According to ωB97M-V/SMD//B3LYP-D4, the aqueous cleavage of the Ga-O bond of Ga(OH)F(H2O)-OGa(OH)2(H2O) (a cluster model of Ga2O3) by H2O2 (keeping its O-O bond) (3 further explicit waters, etchant at 1 mol/L, a path on which the metal first binds the new group) (remark: this method missed its lab check; the change with temperature is unreliable; the metal has fewer neighbors than in many solids, so may react far more easily than its film; the metal may hold too few waters; ωB97M-V's barriers on metals are below measured ones; forms with a further bridge, which can be much lower, were left out) has a Gibbs free energy barrier at 80 °C (largest rise from the reactants or any preceding minimum) of 41.4 kJ mol⁻¹ and a base-10 logarithm of the per-bond Eyring rate in s⁻¹ at 80 °C and an etchant concentration of 1 mol L⁻¹ of 6.7.
According to RPBE ΔSCF on r²SCAN+rVV10 geometries, a C atom (in C2H6Al; bonded to 3 H and Al; one of 2 alike) of the adsorbed product of the step AlMe3 → AlMe2* + Me* on W(110)-(2×1)-O (θ = 1/2, 3-fold hollow sites) (at a coverage of 0.88/nm²) (remark: its lab check passed, but had no case like this; the product may have lower forms) has a BE(C 1s) relative to the Fermi edge with single-line experimental calibration of 283.33 eV.
At the r²SCAN+rVV10//rev-vdW-DF2 level, the reaction SiH4* → SiH3* + H* on Mo(110) precovered with 2.3 (Cp) per nm² (1.75 nm² cell) (remark: the same calculation in rev-vdW-DF2 missed its lab check on clean surfaces' barriers; the clean surface's value is doubtful; the clean surface's cell may differ in width) shows a transition-state energy relative to that on the clean surface, both referenced to the gas phase of -0.05 eV.
At the DD-PBE0 level, self-trapped holes (a peroxide at charge +2) in amorphous Ga-Zn oxide (Ga:Zn = 1:2) (within a few Å of an O site at the valence band maximum, originally coordinated to four Zn atoms at 1.94, 1.95, 1.99 and 2.04 Å) (remark: a learned potential made the glass; not checked against measurements, and a related check on crystals missed; a single hole may be bound too weakly; one site in one model) shows a (+/2+) level's depth below the conduction band minimum of 2.62 eV, a (0/+) level's depth below the conduction band minimum of 3.18 eV, a (+/2+) level relative to the valence band maximum of 1.36 eV and a (0/+) level relative to the valence band maximum of 0.80 eV.
According to rev-vdW-DF2, the band of the O-H stretch of hydrogen-bonded OH bonded to two Al (the higher in wavenumber of 2 such; 2 modes per cell) at the reacting site after the step O-H* + MoOCl4 → O-MoOCl3* + HCl on surface-hydroxylated α-Al2O3(0001) with bridge-bonded OH at an areal density of 15.3 nm⁻² (simulation cell of 1.4 nm²) (remark: such values missed their lab check in r2SCAN+rVV10; the product may have lower forms) has an intensity-weighted mean harmonic frequency of 3572 cm^-1.
At the ωB97M-V/C-PCM//B3LYP-D4 level, the aqueous cleavage of the Ge-O bond of Ge(GeH3)2(OH)-OGeH3 (a cluster model of germanium's native oxide) by water (3 further explicit waters, in pure water, direct path with no adduct) (remark: this method missed its lab check; the change with temperature is unreliable) shows a log10 of the per-bond transition state theory rate in s⁻¹ at 80 °C in pure H2O of -3.1 and a log10 of the per-bond transition state theory rate in s⁻¹ at 160 °C in pure H2O of -2.0.
At the HSE level, C on Si's site near the interface of nitrided SiO2 on the polar faces of 4H-SiC (3.9 Å into the 4H-SiC from interface 2, the C face, (000-1), of 4H-SiC against nitrided SiO2, at a site bonded to 4 C) (remark: one site in one model) shows a net spin moment, q = 0 of 0.00 μ_B, a nearest-neighbor distance of the C atom, to C, charge state 0 of 1.664 Å and an IAO atomic charge of C for the defect in charge state 0 of 0.09 e.
At the r²SCAN+rVV10 level, the reaction Zn-O-H* + AlMe3 → Zn-O-AlMe2* + CH4 (next cycle's ligand exchange; following O-H* + ZnMe2 → O-ZnMe* + CH4 and then O-ZnMe* + H2O → O-Zn(OH)* + CH4; the grafted Zn is bonded to one O and one OH of the surface) on α-cristobalite SiO2(101) at a hydroxyl coverage of 4.9 nm⁻² (one OH per silanol Si) (simulation cell of area 1.63 nm²) shows a ZPVE correction to ΔE‡ referenced to the adsorbed reactants of -0.12 eV, a vibrational zero-point contribution to the saddle-point energy relative to the reactants at infinite separation of -0.04 eV, a ZPE contribution to the adsorption energy of the intact reactant of 0.09 eV and a ΔZPVE from isolated reactants to isolated products of 0.07 eV.